DFT results

Within r2SCAN+rVV10, FeCo3Ga4 [P4/mmm] (remark: doubtful) is found to have a formation energy of -0.16 eV per atom. Within WC, TiNbZrGe2 [Cmmm] (remark: doubtful: it includes the strain energy of another functional's geometry) is found to have a formation energy of -0.71 eV per atom. Within MACE-MPA-0 (machine-learned potential), TaPt5 [Cmmm] is found to have a formation energy of -0.55 eV per atom. Within rMS-RPBEl, BaSrCl4 [R-3m] (remark: doubtful: it includes the strain energy of another functional's geometry) is found to have a formation energy of -2.50 eV per atom. Within DFT-PBEsol, ordered Zr0.5Ti0.5Si2 [P-1] is found to have a formation energy of -0.68 eV per atom. Within BEEF-vdW, Na3Ba3AsSb2 [P-62m] (remark: doubtful: it includes the strain energy of another functional's geometry) is found to have a formation energy of -0.87 eV per atom. Within SOGGA, Hf3Ti2In [Cmmm] (remark: doubtful: it includes the strain energy of another functional's geometry) is found to have a formation energy of -0.08 eV per atom. Within PET-OMat-S (machine-learned potential), CdSiPAs [Cc] is found to have a formation energy of -0.16 eV per atom. Within r2SCAN+SOC, PtSbAs [P21/c] (remark: doubtful: it includes the strain energy of another functional's geometry) is found to have a formation energy of -0.51 eV per atom. NbRbI6 [R-3] was studied in hybrid DFT (HSE06) (remark: doubtful: it includes the strain energy of another functional's geometry), where its formation energy equals -0.85 eV per atom. Within r2SCAN+SOC, Sn6AgCuAu6 [R3] is found to have a formation energy of -0.04 eV per atom. Ni5Si2 [Cccm] was studied in DFT-PBEsol, where its formation energy equals -0.52 eV per atom. As measured, Ni5Si2 (P321) has a formation enthalpy of -302 kJ/mol (298 K).